compound & space group & case & theory & remark & result \\
\hline
adsorbed Cu monomer on clean TaN(100) (cubic, distorted) & - & - & r2SCAN+rVV10 & this method missed its lab check on metal adatoms; the slab's magnetism may be an artefact; a soft, vacancy-free slab, unlike the real crystal & adsorption energy from the free atom (negative if bound) -2.456 eV \\
H interstitial defect in the vicinity of the nitrided SiO2/4H-SiC{0001} polar-face interface & - & 4.9 Å into the 4H-SiC from interface 1, the Si face, (0001), of 4H-SiC against nitrided SiO2, bonded to 1 C + 1 Si at charge +1, bonded to 4 Si at charge -1 & HSE06 hybrid DFT & one site in one model; its depth differs with its charge; this method missed its lab check & effective correlation energy U (charge 0) -1.15 eV \\
amorphous SiO2 with 4.1 OH per nm², carrying the product of O-H* + Mo(C6H6)2 → O-Mo(C6H6)(C6H6·H)* & - & reaction Mo(C6H6)(C6H6·H)* + H2 → MoH(C6H6)(C6H6·H)* + H* (with that H on an atom that held the fragment, and then MoC12H14 leaves to the gas), 1.45 nm² supercell, gas pressure 10 Pa & transition-state theory on HSE06-D3(BJ)//r2SCAN+rVV10 & not checked against measurements; one patch of a glass that a learned potential made; the precursor's own reaction is doubtful; the slab has a lower form; with estimated vibrations & Arrhenius activation energy of desorption of the gaseous product (250 °C) 1.42 eV; log10 of the rate constant of desorption of the gaseous product in s⁻¹ (250 °C) 5.6 \\
rutile-phase TiO2 containing 1 Lu in place of Ti and 1 F in place of O per 8 formula units & - & clamped single-domain crystal at 0 K, lowest-energy atomic arrangement found, optimized at zero stress, space group Imm2, referred to ideal rutile axes a ≤ b & r2SCAN+rVV10 with PBEsol's Born charges and ε∞ & this method missed its lab check; undoped rutile TiO2 comes out much too soft & mean static permittivity 90.5; static permittivity along a 94.9; static permittivity along b 94.9; static permittivity along c 81.7 \\
insertion channel of the gas-phase SiF2 + TiI4 reaction leading to Ti(SiF2I)I3 & - & - & ωB97X-D3(BJ) & the bond is only partly broken in the product & Hirshfeld charge on the Ti in the product 0.11 e; Hirshfeld charge on the Si in the product 0.34 e \\
amorphous Al2O3 with 7.2 F atoms/nm² & - & Cl atom (bonded to Ta, and to Al of the surface; Cl-Ta 2.72 Å, Cl-surface Al 2.31 Å) of intact adsorbed TaCl5, 0.90 nm⁻² coverage & PBEsol ΔSCF on r2SCAN+rVV10 geometries & its lab check passed, but had no case like this; one small patch, and a learned potential made the glass; the surface is metastable, as it has a lower form; a bond of the surface opens & core-level Cl 2p3/2 binding energy (from the vacuum level of the adsorbate-free surface, calibrated to one measured line) 205.28 eV \\
CoSi & P213, cubic & self-supporting film (orientation (100), thickness 0.66 nm), 12 atomic layers, Co/Si termination on both surfaces, each cut 0.87 Å above the next Co/Si layer, ordered N adlayer on the top surface at 5.2 atoms/nm², T = 300 K, transport along the lower-conductance in-plane <100> direction & r2SCAN meta-GGA & not checked against measurements; magnetic here, unlike the bulk, perhaps spuriously; functionals differ widely on its moments & ballistic conductance per width 2.12 G₀/nm; ballistic conductance per cross-sectional area 0.250 ×10¹⁵ S/m²; ratio to the bulk's ballistic conductance per area 3.81; ratio to the bulk's conductivity (at the same constant relaxation time) 4.94; share of the ballistic conductance in the majority spin channel 78 %; ratio to the clean film's ballistic conductance (along the same crystal direction) 0.662 \\
amorphous MoO3 with 4.1 OH/nm² (model of the native oxide on Mo) & - & reaction SiMe2(NMe2)2 → SiC6H18N2(H)* (in which the surface's O-H bond parts, with what it took from the surface in brackets; SiMe2(NMe2)2 = bis(dimethylamino)dimethylsilane), supercell area of 1.46 nm² & HSE06-D3(BJ)//r2SCAN+rVV10 & not checked against measurements; one patch of a glass that a learned potential made & reaction energy (from the separated reactants to the adsorbed products) -1.71 eV \\
HfZrO4 & Pc, monoclinic & Ga_i diffusion, an ordered alloy, path: the lowest for long-range travel along one line, charge +3 & r2SCAN meta-GGA & not checked against measurements & migration barrier 2.10 eV \\
CH2CHCHO adsorbed on Rh(111) & - & - & optB88-vdW//rev-vdW-DF2 & the same calculation in rev-vdW-DF2 missed its lab check & adsorption energy (negative if bound) -2.05 eV; formation energy (against CH4(g), H2O(g) and H2(g)) 2.43 eV \\
cation-codoped polar orthorhombic ZrO2 containing Ga (6.25% of cation sites) and Nb (6.25% of cation sites) & - & 0 GPa, Zr28Ga2Nb2O64 quasirandom supercell, single configuration, single domain, 1-axis on the long axis, 3-axis on the polarization vector as defined from cubic fluorite & r2SCAN+rVV10 & - & clamped-ion piezoelectric constant e33 0.64 C/m²; internal-strain part of the piezoelectric constant e33 -2.50 C/m²; clamped-ion elastic constant C33 431 GPa \\
In-Ga-Zn oxide (amorphous, 2:2:1 metal atomic ratio) & - & O atom (bonded to 3 In; 2.89 Å from the defect) at interstitial H (charge -1; as H on metal; nearest metals In at 1.8 Å, Ga at 1.9 Å, Zn at 3.3 Å, In at 3.4 Å and In at 3.4 Å) & LAK on r2SCAN geometries & such values missed their lab check; a learned potential made the glass; usually not the lowest form at this charge; includes a lasting rearrangement of the glass & quadrupole coupling C_Q of ¹⁷O 3.36 MHz \\
an isolated pair of neutral S and Fe atoms & - & lowest electronic state found, relative to the separate atoms & scalar-relativistic ωB97M-V & not checked against measurements & interaction energy (1.1 Å apart) 35.72 eV; interaction energy (1.2 Å apart) 21.95 eV; interaction energy (1.3 Å apart) 12.87 eV; interaction energy (1.4 Å apart) 6.832 eV; interaction energy (1.5 Å apart) 2.895 eV; interaction energy (1.6 Å apart) -0.064 eV \\
Y2Si2O7 glass & - & reaction Si-O + H2O → Si-OH + H-O of one molecule with one Si-O bond, at one 1.62 Å bond of the attacked SiO4 unit, selected for low transition-state energy, the leaving O bound to 1 Si and 2 Y at 94° and 126° from the bond & PBE0-D3(BJ) on r2SCAN+rVV10 geometries & a learned potential made the glass & computed gap of the cell at Γ (before the molecule comes) 6.71 eV; computed gap of the cell at Γ (with the molecule beside it, before it reacts) 6.73 eV \\
monoclinic Ga2O3 & - & Cr in an interstitial position, Δμ_i = 0 for all elements, relative to the elemental phases & r2SCAN with HSE06 band edges & a lower state may be missing; an unsure finite-size correction; not checked against measurements & formation energy with Fermi level in mid gap -0.71 eV; most stable charge with Fermi level in mid gap 3 e \\
gas-phase reaction Cu(NEt2) → Cu + NEt2 & - & - & r2SCAN-D4//PBE0-D3(BJ) & not checked against measurements & bond dissociation enthalpy at 298 K 199.4 kJ/mol \\
In-Ga-Zn oxide (amorphous, 1:2:1 metal atomic ratio) & - & O atom (neighbours Ga at 1.84 Å (which has 5 O), Ga at 1.85 Å (4 O), Zn at 2.16 Å (5 O), Zn at 2.44 Å (5 O)), defect-free quenched configuration #1, spectral broadening 1 eV, measured ZnO peak used as the energy calibration standard & r2SCAN with half a core hole & not checked against measurements; a learned potential made the glass & peak cross-section of the O K-edge absorption (the only peak) 1.26 Mb \\
dissociation of adsorbed CCCC into 2 adsorbed C2 on Ru(0001) & - & - & r2SCAN+rVV10//rev-vdW-DF2 & the same calculation in rev-vdW-DF2 missed its lab check; the barrier may be too low, as DFT didn't follow the whole path & activation barrier from the adsorbed reactant 1.23 eV \\
In2I6(s) & - & molecular solid, P21/c, 2 f.u. per primitive cell, assumed isostructural with the gallium analogue & r2SCAN-D4//rev-vdW-DF2 & the same calculation in rev-vdW-DF2 missed its lab check on differences between like compounds; melting and decomposition are ignored; the real compound may be bridged, and far less volatile & log10 of the vapor pressure in Pa (25 °C) -0.9; log10 of the vapor pressure in Pa (150 °C) 4.2; log10 of the vapor pressure in Pa (200 °C) 5.5; log10 of the vapor pressure in Pa (250 °C) 6.5; sublimation temperature at a vapor pressure of 1 Torr 361 K \\
InGaZnO4 & P2/m & Ta on Ga's site, with its cations ordered, in its lowest form at each charge & HSE06 hybrid DFT & not checked against measurements & relaxation volume (charge +2, Fermi level at the valence band top) 12.7 Å³; relaxation volume (charge +2, Fermi level at the conduction band bottom) 20.1 Å³; slope of the formation energy with tensile biaxial strain in the (001) plane (charge +2, Fermi level at the valence band top) 98 meV/%; slope of the formation energy with tensile strain under uniaxial stress along [100] (charge +2, Fermi level at the valence band top) 16 meV/% \\
In-Ga-Zn oxide (amorphous, 3:1:1 metal atomic ratio) & - & O atom (bonded to 3 In and 1 Zn; 3.93 Å from the defect) at interstitial H (charge -1; as H on metal; nearest metals Zn at 1.7 Å, In at 1.9 Å, Zn at 2.3 Å, In at 2.7 Å and In at 3.3 Å) & HSE06 on r2SCAN geometries & such values missed their lab check; a learned potential made the glass; usually not the lowest form at this charge; includes a lasting rearrangement of the glass & quadrupole coupling C_Q of ¹⁷O 2.65 MHz \\
bare W(110) versus methylated amorphous SiO2 (a model of SiOCH), with 2.8 Si-CH3 and 1.4 OH per nm² & - & initial uptake of tetrakis(dimethylamido)hafnium after the inhibitor acetic acid (100 Pa; a layer with a one-molecule gap in each cell wherever it stays, which leaves SiOCH with none), precursor at 10 Pa & transition-state theory on rev-vdW-DF2//r2SCAN+rVV10 (no better than guessing on published processes) & this method missed its lab check on sticking probabilities; first steps on ideal surfaces, not a film's selectivity; one patch of a glass that a learned potential made; the slab may have a lower form; this approach missed its lab check on selectivity; uptake on SiOCH may be too high; uptake on W(110) is rough & log10 of the uptake rate on W(110) over that on SiOCH (150 °C) -32.1; log10 of the uptake rate on W(110) over that on SiOCH (250 °C) -28.0; log10 of the uptake rate on W(110) over that on SiOCH (350 °C) -25.2 \\
an O vacancy near the interface of SiO2 on the polar faces of Al0.25Ga0.75N & - & 1.0 Å into the amorphous SiO2 from interface 1, the metal face, (0001), of Al0.25Ga0.75N against SiO2, total charge 0, reaction: the O vacancy + H2 → 2 H on its cations & RPBE + transition-state theory with a kT/h prefactor & one path at one site in one model; the reactants have a lower arrangement; not checked against measurements & log10 of the zero-point-corrected forward rate per second (at 125 °C) 8.2; log10 of the zero-point-corrected forward rate per second (at 400 °C) 10.4 \\
electron-attachment-induced fragmentation of vapor-phase CrOF3 into CrOF2⁻ and neutral F & - & - & ωB97M-V//ωB97X-D3(BJ) & not checked against measurements; unsure, as CCSD(T) disagrees; the double hybrid and the other functionals disagree & thermochemical threshold energy at 0 K 0.95 eV \\